At the HSE06 + transition-state theory with a kT/h prefactor level, a near-interface oxygen vacancy in the a-Al2O3/ZnO(11-20) stack (0.5 Å into the amorphous Al2O3 from interface 1, total charge +2, reaction: H in the O vacancy + H on a nearby anion → the vacancy + H2) (remark: one path at one site in one model; the products have a lower arrangement; not checked against measurements) shows a zero-point-corrected log10 of the reverse reaction rate in s⁻¹ at 125 °C of 9.9 and a zero-point-corrected log10 of the reverse reaction rate in s⁻¹ at 400 °C of 11.4.
At the HSE06 on r²SCAN+rVV10 geometries level, the α-PbO2 phase of TiO2 with 2 indium in place of titanium and 1 oxygen vacancy per 8 formula units (lowest-energy config. found, stress σ = 0, s.g. P1) (remark: not checked against measurements; the α-PbO2-type cell is partly reconstructed; the α-PbO2-type cell's phonons weren't tested) shows a calculated band gap Eg of 4.32 eV.
According to ωB97X-D3(BJ), the gas-phase oxidative addition Ru(chd)(CO)2 + HI → RuH(chd)I(CO)2 (chd: 1,3-cyclohexadiene) has a Hirshfeld charge of Ru in the first reactant of 0.30 e, a bond distance d(I–H) (reactant 2, reacting bond) of 1.61 Å, an I-H Mayer BO (reacting bond, reactant 2) of 0.99 and a Hirshfeld (stockholder) charge of iodine in the second reactant of -0.06 e.
At the r²SCAN+rVV10 level, the reaction Si-N + H2O → Si-OH + H-N of one molecule with one Si-N bond in amorphous Hf2Si2O5N2 (at one 1.69 Å bond picked as typical, with the attacked Si bonded to 2 O and 2 N, and the leaving N to 3 Si at angles of 120° and 151° to the bond) (remark: barely checked against measurements; a learned potential made the glass; other bonds change too; probably about 0.2 eV too low, to judge by coupled cluster on molecules; the search is unsure in glasses with a metal; includes the molecule's move from another atom, where it may react more easily; the attacked bond doesn't fully break) shows an E_act with respect to the molecule's most favorable state next to the bond of 3.02 eV.